Simulation summary

We ran HSE06+D3 on CdFO₂Sb [P2₁/m, monoclinic] and found that its lattice constant a is 5.394 Å, its lattice constant b is 3.931 Å, its lattice constant c is 7.455 Å, its density is 6.051 g/cm³, its mean distance to the nearest neighbour is 2.058 Å and its β of the conventional cell is 98.05 °.